Calculated properties

| compound | system | theory | remark | integrated IR absorption intensity per cell, polarised along the surface normal [km/mol] |
|---|---|---|---|---|
| Q³ α-cristobalite SiO₂(101) surface (4.9 SiOH nm⁻²) | band of the rock of CH3 bonded to C (mixed with the Si-O stretch of O bonded to Al and Si; the 2nd highest in wavenumber of 5 such; 3 modes per cell) at the reacting site after the step O-SiMe3* + [AlMe2(OiPr)]2 → O-Al2Me3(OiPr)2* + SiMe4 (earlier: SiMe3(NMe2) binds at O-H and loses NMe2 as HNMe2), slab model with a cell area of 1.6 nm² | DFT-PBEsol | not checked against measurements; the product may have lower forms | 200 |